DFT results

## Rb$_{2}$MgMnF$_{6}$ (rubidium magnesium manganese fluoride) in P4/mmm
r2SCAN+U results
calculated smallest direct band-gap energy E$_{g}$,dir: 5.12 eV

## NiV$_{2}$N$_{2}$ (nickel vanadium nitride) in I4/mmm
DFT (r2SCAN) results
bulk elastic modulus: 227 GPa

## FeThI$_{5}$Br in C2/m
r2SCAN+U results
magnetic moment per atom: 0.00 μB/atom

## Li-Y-Ag compound Li$_{2}$Y$_{2}$Ag in P4/nmm
DFT-PBE results
ΔH$_{f}$: -0.11 eV per atom

## Na$_{4}$VO$_{4}$F in P2$_{1}$
DFT (r2SCAN) results
magnetic moment per atom: 0.00 μB/atom

## Ac-Cu-Sn compound AcCuSn in P6$_{3}$/mmc
DFT (r2SCAN) results
crystal density: 8.27 g/cm³
cohesive energy: 4.19 eV per atom
D(E$_{F}$): 0.185 per eV per atom

## tetrahedral LiFeO$_{2}$
r2SCAN+U results
calculated smallest direct band-gap energy E$_{g}$,dir: 3.63 eV

## ZrVSb (zirconium vanadium antimonide) in I4/mmm
DFT-PBEsol results
ΔH$_{f}$: -0.49 eV per atom

## NaPd$_{2}$P (sodium palladium phosphide) in R-3m
DFT (r2SCAN) results
magnetic moment per atom: 0.00 μB/atom

## Ag-Tl compound AgTl$_{3}$ in Pm-3m
DFT (r2SCAN) results
V/N: 26.5 A^3/atom

## La$_{6}$MgInC$_{2}$ (lanthanum magnesium indium carbide) in Fm-3m
r2SCAN+rVV10 results
magnetic moment per atom: 0.00 μB/atom

## CsOsF$_{6}$ (cesium osmium fluoride) in F-43m
DFT (r2SCAN) results
ΔH$_{f}$: -2.39 eV per atom

## Co-Ni-Pd compound Co$_{4}$NiPd in P-6
DFT (r2SCAN) results
ΔH$_{f}$: 0.04 eV per atom

## SbIBr2Cl8 in P-1
r2SCAN+rVV10 results
V/N: 29.3 A^3/atom

## BeMn3O4 in I-42m
r2SCAN+U results
maximum local moment m$_{max}$: 4.02 μ_B
μ_0M_s: 0.00 T
energy change from FM to the most stable non-FM ordering: -189 meV per magnetic atom

## Ga$_{2}$TeS$_{2}$ in I4$_{1}$md
DFT (r2SCAN) results
r2SCAN electronic dielectric constant: 6.02